Simulation summary

Compound; Space group; Case; Theory; Remark; Result
HfCo2; Fd-3m, cubic; molybdenum dopant on a cobalt site (MoCo), 1 in 16; PBEsol; -; substitution energy E_sub 0.6 eV
In2Ga2NSb3; C2, monoclinic; sulfur dopant on a nitrogen site (SN), 1 in 4; LDA; doubtful: it includes the strain energy of another functional's geometry; substitution energy E_sub -0.8 eV
LaVOSe2; C2/m; Sn substituting for V (12-fold site), 1 in 6; HSE06; -; substitution energy E_sub 3.2 eV
(001)-oriented BeTlBr3 surface; C2/m, monoclinic; 16.3 Å film; LDA; doubtful: it includes the strain energy of another functional's geometry; surface energy σ 0.1 J/m²
(110)-oriented TiCu2Ga surface; Fm-3m, cubic; 4.2 Å film; LDA; -; work function φ 4.6 eV
BaMgAg; I4/mmm; neutral Mg vacancy, 30-atom cell, from the pure elements; SevenNet-l3i5 (machine-learned potential); -; E_form 0.5 eV
Hf2PdCu; P4/mmm, tetragonal; scandium dopant on a hafnium site (ScHf), 1 in 16; PBEsol; -; density of states N(E) averaged over approximately EF ± 0.4 eV 0.892 states/eV per atom
(001)-oriented Pd6NiIn5 surface; Immm, orthorhombic; 12.9 Å film; PBEsol; -; theoretical bandgap energy 0.0 eV